Calculated properties

## Zn6Se5O (Pm)
r2SCAN results
Se-site bond length averaged over the 4 nearest neighbours: 2.440 Å